DFT results

an N dangling bond (backed by two Si) near the interface of Si3N4 on Si(111), 3.1 Å into the amorphous Si3N4 from interface 2 / HISS (remark: one site in one model; one charge is only metastable; the glass itself may hold the carrier; the same calculation in HSE06 missed its lab check) / E$_t$ − E$_v$ (0/-1), Si -0.48 eV
O vacancy near the interface of Hf$_{0.5}$Zr$_{0.5}$O$_2$/SiO$_2$ on Si(001), 1.8 Å into the amorphous Hf0.5Zr0.5O2 from interface 3, the second interface of SiO2 with Hf0.5Zr0.5O2, at a site bonded to 1 Hf + 1 Si / HSE06 (remark: one site in one model; one charge is only metastable; not converged with the cell's size; a lower structure may be missing; this method missed its lab check) / E$_t$ − E$_v$ (+2/0), Si -0.51 eV / trap level depth E$_c$ − E$_t$ for the +2/0 transition, relative to E$_c$ of silicon 1.64 eV / thermodynamic charge-state transition energy (+2/0) measured from the valence band top of amorphous Hf$_{0.5}$Zr$_{0.5}$O$_2$ 2.75 eV / E$_{CBM}$(a-Hf$_{0.5}$Zr$_{0.5}$O$_2$) − ε(+2/0) 2.56 eV / thermodynamic charge-state transition energy (+2/0) measured from the valence band top of amorphous SiO$_2$ 3.35 eV / E$_{CBM}$(a-SiO$_2$) − ε(+2/0) 4.12 eV
•Si≡Si_3 centre near the interface of Si(001)/SiO$_2$/Al:HfO$_2$, 0.7 Å into the Si from interface 1, the upper (001) face of Si against SiO2 / HISS (remark: one site in one model; the same calculation in HSE06 failed its lab check) / E$_t$ − E$_v$ (+1/0), Si 0.12 eV / E$_t$ − E$_v$ (0/-1), Si 1.19 eV
O vacancy close to the Si(110)/SiO$_2$ interface, 4.7 Å into the amorphous SiO2 from interface 2, at a site bonded to 2 Si / HISS (remark: one site in one model; one charge is only metastable; the same calculation in HSE06 missed its lab check) / E$_t$ − E$_v$ (+2/0), Si -0.79 eV / E$_t$ − E$_v$ (+1/0), Si -2.33 eV
silicon vacancy (V_Si) in the vicinity of the Si(001)-Si$_4$O$_5$N$_2$ interface, 5.0 Å into the Si from interface 2, at a site bonded to 4 Si / HSE06 (remark: one site in one model; one charge is only metastable; this method missed its lab check) / E$_t$ − E$_v$ (+2/+1), Si -0.13 eV / trap level depth E$_c$ − E$_t$ for the +2/+1 transition, relative to E$_c$ of silicon 1.26 eV / thermodynamic charge-state transition energy (+2/+1) measured from the valence band top of amorphous Si$_4$O$_5$N$_2$ 2.06 eV / E$_{CBM}$(a-Si$_4$O$_5$N$_2$) − ε(+2/+1) 3.94 eV
Si dangling bond (backed by two Si and one O) with P in place of the Si near the interface of HfO2 on Si(001), 0.5 Å into the Si from interface 1, the upper (001) face of Si against HfO2 / TASK (remark: one site in one model; a metastable level in HSE06; the same calculation in HSE06 missed its lab check) / E$_t$ − E$_v$ (0/-1), Si 0.80 eV / E$_t$ − E$_v$ (-1/-2), Si 0.52 eV